- (0001) surface of β-Si3N4 terminated by Cl (6.0 nm⁻²) and NH (6.0 nm⁻²), etch step (*N)SiCl3 + HF(g) → *NH + SiCl3F(g) (HF breaking the last Si-N back bond; once the site has reacted with 2 HCl), cell area 1.50 nm²: r2SCAN+rVV10 (remark: includes the strain of a crowded layer; charges from the smooth valence density) Bader charge of the reacting Si atom at the transition state 2.91 e, Bader charge of the reacting N atom at the transition state -2.14 e, Bader charge of the reacting F atom at the transition state -0.79 e, Bader charge of the reacting H atom at the transition state 0.59 e
- otherwise H-passivated 4H-SiC(11-20), reaction H(g) + F* → HF(g) (abstraction by a radical) at a surface Si atom, H on an adjacent C, 1.07 nm² surface cell: r2SCAN+rVV10 Bader charge of the reacting Si atom at the transition state 2.67 e, Bader charge of the reacting F atom at the transition state -0.81 e, Bader charge of the reacting H atom at the transition state 0.32 e
- SiO2(101) (α-cristobalite) with 4.9 F nm⁻², ligand transfer F* + CH3COOH → CH3COO* + HF, which hands CH3COO to a top Si atom (originally bonded to 3 O and 1 F), 1.63 nm² supercell: r2SCAN+rVV10 Bader charge of the reacting Si atom at the transition state 3.36 e, Bader charge of the reacting F atom at the transition state -0.79 e, Bader charge of the reacting H atom at the transition state 0.71 e